Calculations on Cd on Si's site in diamond cubic Si (Fd-3m) (charge -1, spin 1/2, about Cs symmetry, nucleus: Si with 4 Si at 2.36 Å, 3.72 Å from the atom with the most spin, mean of 2 alike) with DD-PBE0 on HSE06 geometries (remark: sensitive to the k-mesh) yield a site spin magnetisation (Voronoi-cell integration) of 0.034 electrons.